Calculated properties

## HfSe4Sn [R-3m, No. 166], under 6 GPa pressure
rev-vdW-DF2 results
DOS near EF (about ±0.2 eV): 0.511 states/eV per atom

## SeTe3Zr2 [P3m1, No. 156]
PBE+D3(BJ) results
lattice parameter a: 3.833 Å
length of lattice vector c: 12.90 Å
ρ: 6.521 g/cm3
mean nearest-neighbour distance: 2.820 Å
minimum first-shell distance around Zr: 2.683 Å
largest Zr–ligand distance in the first coordination shell: 2.904 Å

## Al3N4Sc [P-43m, No. 215], uniaxial [110] strain of -0.8%
PBE results
cell volume per atom: 11.6 Å3/atom

## AlSiW6 [Pm-3, No. 200]
SevenNet-l3i5 (machine-learned potential) results
formation energy: -0.01 eV per atom

## KNiO3Rb2 [P21/c, No. 14]
r2SCAN results
maximum spin magnetic moment on a single atom: 1.830 Bohr magnetons

## Li4O4Sn [I4/m, No. 87]
PET-OMAD-S (machine-learned potential) results
frequency of the lowest Γ-point optical mode (negative values denote imaginary frequencies): 113.5 1/cm

## Al2AsGa2P3 [Fmm2, No. 42], uniaxial [010] strain of +1%
SevenNet-l3i5 (machine-learned potential) results
E_strained − E_unstrained: 0.662 meV atom⁻¹
uniaxial stress (tension positive): 0.991 GPa

## GaRu2Al [Fm-3m], on the lattice of GaNi2Al
PET-OMat-S (machine-learned potential) results
frequency of the lowest Γ-point optical mode (negative values denote imaginary frequencies): 207.3 1/cm